We ran DFT (r2SCAN) on an O atom (bonded to 3 In and 1 Zn; 3.51 Å from the defect) at an O vacancy holding one H (charge -1; as H on metal; the missing O was bonded to 2 In and 1 Ga; nearest metals In at 1.6 Å, In at 2.0 Å, In at 2.9 Å, In at 3.5 Å and Ga at 3.5 Å) in low-density a-InGaZnO4 model with ρ = 5.24 g·cm⁻³ (remark: not checked against measurements; a learned potential made the glass; metals trap two of the electrons, and in HSE06 such forms are almost never as stable as charge +1; without the cell's charged background, about 0.2 eV higher per unit of positive charge; with the core hole its sign may differ) and found that its initial-state O 1s binding energy relative to the average for oxygen in the defect-free film is 0.01 eV and its O 1s binding energy shift in the initial-state approximation, relative to the same atom without the defect is -0.45 eV.